Computed values

PBE0-D3(BJ)/SMD//B3LYP-D4 with 12 explicit outer waters predicts that the ligand-exchange equilibrium [In(H2O)6]³⁺ + H2P2O7²⁻ ⇄ [In(H2P2O7)(H2O)5]⁺ + H2O in aqueous medium (ligand, in any protonation state: pyrophosphate) (remark: the same calculation in ωB97M-V/SMD missed its lab check; the method's mean absolute error on like measurements is 2.2 log units) has a log10 of the association constant at 25 °C of 5.6.
r2SCAN+rVV10 gives one CO molecule in amorphous organosilicate dielectric (SiCOH) averaging 0.67 methyl groups per silicon atom (simulated as Si27C18O45H54) (lowest-energy site in one cell, centered 2.77 Å from the nearest atom of the pristine glass, shortest contact C–H 2.60 Å) (remark: not checked against measurements; the glass is a bond-switching model) an incorporation energy E_inc (free-gas reference, negative means bound) of -0.27 eV and a ZPE correction to the solution energy of 0.03 eV.
PBEsol ΔSCF on r2SCAN+rVV10 geometries gives a Ti atom (bonded to 4 F, and to Ru of the surface) of intact adsorbed TiF4 on bare RuAl(110) (coverage 1.00 per nm²) (remark: its lab check passed, but had no case like this; its calibration, in a metal, may not carry over; less sure for a transition metal in a compound) a Ti 2p3/2 core-level binding energy (CLBE, Fermi-level reference, aligned to one measured peak) of 455.50 eV.
r2SCAN+rVV10 predicts that a shorted capacitor of polar (Pca21) Hf0.5Zr0.5O2 (111) between Ru(0001) electrodes (8 cation planes thick, ordered alloy, hcp Ru strained to fit the film, abrupt single-domain model, polarization counted from cubic fluorite, planes counted from the interface that the polarization points away from) (remark: not checked against measurements) has an electronic density of states D(EF) in cation layer 7 of 0.0062 per eV per cation and an electronic density of states D(EF) in cation layer 8 of 0.12 per eV per cation.
HSE06//r2SCAN+rVV10 gives the removal of one surface atom as NH3(g) on β-Si3N4(0001) with 6.0 NH2 and 6.0 NH per nm², after adsorbing 5.3 HCl per nm² (in-plane supercell area: 1.50 nm2) (remark: not checked against measurements; an upper bound) a ΔE_removal at the most favorable site found, with any ligands drawn from the surface of 0.94 eV.
DFT-r2SCAN predicts that As on Be's site in wurtzite BeO (P63mc) has a no. of unpaired electrons for defect charge +3 of 0.0, a no. of unpaired electrons for defect charge +2 of 1, a no. of unpaired electrons for defect charge +1 of 0.0, a no. of unpaired electrons for defect charge 0 of 1, a no. of unpaired electrons for defect charge -1 of 0.0 and a no. of unpaired electrons for defect charge -3 of 0.0.
transition-state theory on ωB97M-V//r2SCAN+rVV10 predicts that tricarbonyl(cycloheptatriene)molybdenum adsorbed on a full inhibitor layer of acetic acid (bound by AcOH + OH* → C2H3O2* + H2O; 5.4 per nm²), less one molecule per cell, on non-crystalline Al2O3 with 7.2 surface OH groups per square nanometer (1.11 nm² periodic slab model) (remark: not checked against measurements; one patch of a glass that a learned potential made; the reference layer relaxed to a lower form; the slab has a lower form; with estimated vibrations) has an activation energy of non-dissociative desorption at 250 °C (Arrhenius) of 0.86 eV, a log10 of the molecular desorption rate constant in s⁻¹ at 150 °C of 7.7, a log10 of the molecular desorption rate constant in s⁻¹ at 250 °C of 9.6 and a log10 of the molecular desorption rate constant in s⁻¹ at 350 °C of 11.0.
BEEF-vdW on rescaled rev-vdW-DF2 geometries gives Ag in place of one W atom 1.5 Å below the W(100) surface (remark: the same calculation in rev-vdW-DF2 missed its lab check on pure metals) an energy to replace one tungsten atom with silver using the elemental solids as reservoirs of 2.01 eV and a seg. energy (ref. like site at depth 4.6 Å, negative favors this site) of -0.76 eV.